Simulation summary

CoPd5P (No. 123) | DFT (r2SCAN) | μ_Co: 2.48 Bohr magnetons
RbAuUSe3 (No. 63) | r²SCAN+rVV10 | μ_Au: -0.04 Bohr magnetons | μ_U: 2.04 Bohr magnetons
TiTa3Nb (No. 12) | DFT (r2SCAN) | μ_Ti: 0.28 Bohr magnetons | μ_Nb: -0.05 Bohr magnetons
CaNpCl6 (No. 148) | r²SCAN+rVV10 | μ_Np: 2.86 Bohr magnetons
YZrZn4 (No. 216) | DFT (r2SCAN) | μ_Y: 0.32 Bohr magnetons | μ_Zr: 0.75 Bohr magnetons
CsRbPuO3 (No. 15) | r²SCAN+U | μ_Pu: 3.35 Bohr magnetons
HfCo4Ir (No. 216) | DFT (r2SCAN) | μ_Hf: -0.26 Bohr magnetons | μ_Co: 1.87 Bohr magnetons | μ_Ir: 0.64 Bohr magnetons
Cr2TiSe4 (No. 12) | DFT (r2SCAN) | μ_Cr: 3.16 Bohr magnetons | μ_Ti: 1.14 Bohr magnetons
VFeNiRh (No. 47) | DFT (r2SCAN) | μ_V: -1.46 Bohr magnetons | μ_Fe: 2.88 Bohr magnetons | μ_Ni: 0.39 Bohr magnetons | μ_Rh: 0.35 Bohr magnetons
Ba5Ga2Sn (No. 140) | DFT (r2SCAN) | μ_Ga: 0.05 Bohr magnetons
Cu2RhO2(SeO4) (No. 15) | r²SCAN+U | μ_Cu: 0.34 Bohr magnetons | μ_Rh: 0.07 Bohr magnetons
Na5EuTaAs4 (No. 9) | r²SCAN+rVV10 | μ_Eu: 6.81 Bohr magnetons | μ_Ta: 0.04 Bohr magnetons
GdAgTl (No. 187) | DFT (r2SCAN) | μ_Gd: 7.29 Bohr magnetons
ScTi2Pd3 (No. 65) | DFT (r2SCAN) | μ_Sc: -0.08 Bohr magnetons
LiNiTc2O8 (P-3m1) | r²SCAN+U | μ_Ni: 1.63 Bohr magnetons | μ_Tc: -0.19 Bohr magnetons
Sr3LaZn4 (No. 123) | DFT (r2SCAN) | μ_La: 0.12 Bohr magnetons